Simulation summary

When Fr4Mg2TeSe3 (Cm) is calculated with DFT (PBEsol), the volume is 39.5 Å^3/atom.
When Nb2C (diniobium carbide) (Pnnm) is calculated with revTPSS, the electronic DOS in a window of about ±0.2 eV centered on the Fermi energy is 0.436 states/eV per atom.
We ran HSE06 hybrid DFT on YPtSn (F-43m) (remark: without LO-TO splitting) and found that its top zone-centre optical mode is 176 cm-1.
We ran DFT (PBEsol) on Ag2MnGaSe4 (Ama2) and found that its magnetic moment is 0.53 μ_B/atom.